Simulation summary

VMnIrRh (Pmmm), +1.5% biaxial strain in the (001) plane | GGA-PBEsol (remark: doubtful) | orbital moment of the most magnetic element 0.035 μB | energy relative to the unstrained cell 7.589 meV/atom | mean in-plane stress, positive in tension 6.061 GPa
SrLa2Te2F4 (I4/mmm, tetragonal), under uniaxial strain of +2% in the [001] direction, other dimensions fixed | mTASK | calculated smallest direct gap 1.756 eV
In5AlP3Sb3 (P3m1, trigonal) | GGA-PBEsol | volume 29 Å³/atom
Ba2In2O5 (Ima2), -2% uniaxial strain along [010] | r2SCAN meta-GGA | energy relative to the unstrained cell 2.278 meV/atom | uniaxial stress, positive in tension -2.007 GPa
HfScIr2 (Pm-3m, cubic) | r2SCAN+rVV10 | volume 17 Å³/atom
MgNbFeAl (F-43m) | GGA-PBEsol | lowest optical phonon at the zone centre (negative if imaginary) 195.1 cm⁻¹ | birefringence (extraordinary less ordinary index) 0.000
Y6Ir3CoNi2Zn3 (Imm2, orthorhombic), uniaxial strain ε = -2.25% along [001] | TASK | density of states within about 0.4 eV of the Fermi level 0.582 states/eV per atom
ZnCdH4F8 (F222) | SevenNet-0+D3(BJ) (machine-learned potential) (remark: without LO-TO splitting) | top optical phonon 1606 cm-1
ZnSnCl6 (R-3, rhombohedral) | HSE06 hybrid DFT | calculated band gap 3.2 eV
Li4Ba2SrCaP4 (C2/m, monoclinic), uniaxial strain ε = -0.75% along [100] | PET-OMat-S (machine-learned potential) | volume 23 Å³/atom
Fe8Ag (I4/mmm, tetragonal), (001) biaxial strain, ε = -3.6% | GGA-PBEsol | lattice constant a 8.259 Å | lattice constant c 3.056 Å | density 8.836 g/cm³ | mean distance to the nearest neighbour 2.406 Å | shortest distance from Fe to its first shell of neighbours 2.324 Å | longest distance from Fe to its first shell of neighbours 3.056 Å
OsHBr2Cl4 (C2/m, monoclinic), (100) biaxial strain, ε = -3% | r2SCAN+D3(BJ) | volume 23 Å³/atom
PbSn2ZnS4 (P2/m) | GGA-PBEsol | density of states within about 0.2 eV of the Fermi level 0.101 states/eV per atom
Ti3HfCN3 (P4/mmm), +3% uniaxial strain along [110] | GFN1-xTB (tight binding) | volume 10 Å³/atom
LiNaAl2Se4 (Amm2, orthorhombic) | M06-SX (remark: doubtful: it includes the strain energy of another functional's geometry) | energy relative to the I-42m order 6.772 meV/atom
MoMnNi6 (P-6m2, hexagonal) | r2SCAN meta-GGA | volume 11 Å³/atom
Ge2SnSiO8 (Imm2) | r2SCAN meta-GGA | lattice constant a 6.238 Å | lattice constant b 6.356 Å | lattice constant c 5.835 Å | density 6.030 g/cm³ | mean distance to the nearest neighbour 1.844 Å
La2TiAlSe6 (Fm-3m) | GGA-PBEsol | volume 23 Å³/atom
C2H8MnN2O4Te2 (P21/c, monoclinic), under 8 GPa pressure | rVV10 | mean electron mass 0.63 m_e
C14H8N2Se3 (Pca21, orthorhombic) | r2SCAN+D4 | hole mass (harmonic mean over directions) 3.992 m_e
manganese monoxide (P63mc, hexagonal) | HSE06 hybrid DFT | net moment 2.5 μB/atom
barium titanium selenide (P3m1, trigonal), fixed BaTiS3 cell | r2SCAN meta-GGA | mean distance to the nearest neighbour 2.630 Å | mean distance from the Se site to its first shell of neighbours 2.825 Å
Ti2V3Mo (R-3m, rhombohedral) | HSEsol | elastic constant C33 347.2 GPa | elastic constant C44 46.30 GPa | Poisson's ratio (Hill average) 0.379 | longitudinal speed of sound in a polycrystal 6.332 km/s | transverse speed of sound in a polycrystal 2.792 km/s | elastic Debye temperature 383.6 K
RbNa2Cu3P2 (R-3m, rhombohedral) | DD-r2SCANH | calculated smallest direct gap 1.185 eV
AgZn2GaO4 (I-42m, tetragonal), under 16 GPa pressure | HSEsol | calculated band gap 1.5 eV
Mg2PbCl6 (P-31m, trigonal) | r2SCAN meta-GGA | mean electron mass 0.89 m_e
KFeF6 (R-3, rhombohedral) | RS-DDH | calculated band gap 5.1 eV
CaCuOS (P4/nmm, tetragonal) | r2SCAN meta-GGA | energy of formation -1.2 eV/atom
Ni2GeSi (P21/m, monoclinic), (001) biaxial strain, ε = -1% | r2SCAN meta-GGA | longest distance from Si to its first shell of neighbours 2.377 Å | strain normal to the (001) plane 0.972 %
Mo3PtB4 (Pmmm, orthorhombic), uniaxial strain ε = +0.5% along [100] | GGA-PBEsol | density of states within about 0.2 eV of the Fermi level 0.482 states/eV per atom | energy relative to the unstrained cell 0.171 meV/atom | uniaxial stress, positive in tension 1.415 GPa
YAuSi (P63/mmc) | HSE06 hybrid DFT | elastic constant C33 116.5 GPa | elastic constant C44 51.54 GPa | Poisson's ratio (Hill average) 0.271 | longitudinal speed of sound in a polycrystal 4.626 km/s | transverse speed of sound in a polycrystal 2.595 km/s | elastic Debye temperature 313.5 K
MgCdSi2As4 (Fmm2) | PET-MAD-S 1.6 (machine-learned potential) | energy relative to the I-4 order 76.47 meV/atom